formula	space group	functional	mean atomic volume [Å³/atom]
BiPtS3	C2/m	r²SCAN+rVV10	22.5